First-principles data

CuV2F12, O_F defect (site 6 of 6) in a sheet, 2.08% O doping by HISS -> computed width of the largest electronic gap close to EF 2.902 eV, computed E_LUMO − E_HOMO 2.902 eV, M_tot per cell 5 Bohr magnetons, maximum local spin moment 1.190 Bohr magnetons